formula	symmetry	system	theory	remark	result
ScB3N4	Imm2	on the lattice of AlB3N4	rVV10	-	density of states N(E) averaged over approximately E_F ± 0.2 eV 0.130 states/eV per atom
cubic In3Bi	Fm-3m	-	RPBE	-	density of states N(E) averaged over approximately E_F ± 0.2 eV 0.518 states/eV per atom
tetragonal Eu2Cu6P5	I4/mmm	-	PBE+U	-	maximum local spin moment 6.690 μB
monoclinic As4P3Cl3	Pc	+2.25% (001) biaxial strain, out-of-plane dimension fixed	PBE+D3	-	electron effective mass 0.51 m_e
In6P5As	P3m1	-	GFN1-xTB (tight binding)	-	K_0 65 GPa
orthorhombic ordered Hf0.5Ti0.5NbN2	Pmm2	+1.5% (001) biaxial strain, out-of-plane dimension fixed	PET-MAD-S 1.6 (machine-learned potential)	-	energy relative to the unstrained structure 8.818 meV per atom; average in-plane stress (tensile positive) 8.359 GPa
tetragonal PbZrO3	P4mm	-	MACE-MPA-0 (machine-learned potential)	-	lowest zone-center optical phonon frequency (negative if imaginary) -59.26 cm^-1
Pb2ZrTiO6	Pmm2	+1.6% biaxial strain in the (001) plane	WC	doubtful	directionally averaged hole effective mass (harmonic mean) 0.539 m_e
monoclinic LuV4Co3O12	C2/m	-	PBE+U	-	total magnetic moment per atom 0.1 μ_B/atom
Cd2AsBr	P3m1	-	PBE	without LO-TO splitting	highest optical phonon frequency at Γ 196 cm^-1
orthorhombic Ti3MoN2	Imm2	under biaxial strain of -1% in the (100) plane	r²SCAN	-	volume per atom 12 A^3/atom
cubic PtSn	Pm-3m	at the lattice parameters of CoSn	SevenNet-l3i5 (machine-learned potential)	-	C11 329.1 GPa; C12 341.2 GPa; C44 53.70 GPa